Simulation summary

| Compound | Case | Theory | Largest F-Ga-O angle [degrees] |
|---|---|---|---|
| gaseous GaF3(thf) | name: trifluoro(tetrahydrofuran)gallium | ωB97X-D3(BJ) | 101 |